ScPdCuSn (F-43m); PBEsol; density of states within about 0.4 eV of the Fermi level 0.364 states/eV per atom
V5Ni (C2/m); HSE06; density of states within about 0.4 eV of the Fermi level 0.748 states/eV per atom
Y2PtPd5 (Pbam), neutral Pt-on-Y antisite, 32-atom cell; LDA; density of states within about 0.4 eV of the Fermi level 0.676 states/eV per atom
HfTi3C2 (P63/mmc), neutral interstitial C (C_{i}), supercell of 48 atoms; r2SCAN+SOC (remark: doubtful: the cells may differ in a second way, such as a distortion that only some of them made, so their differences needn't come from the stated change); density of states within about 0.4 eV of the Fermi level 0.541 states/eV per atom